crystal, system, functional, remark, "Ni 2p3/2 BE shift, initial-state part (reference: Ni bonded to 4 C in gas-phase Ni(CO)4) [eV]"
β-Si3N4(0001) with 6.0 NH2 and 6.0 NH per nm², "Ni atom (in C5H5Ni; bonded to 2 C, and to 3 N of the surface) of the adsorbed product of the step N-H* + NiCp2 → N-Ni(C5H5)* + CpH, coverage 0.67 per nm²", r2SCAN ΔSCF on r2SCAN+rVV10 geometries, not checked against measurements; the product may have lower forms; functionals disagree widely; less sure for a transition metal in a compound, -4.04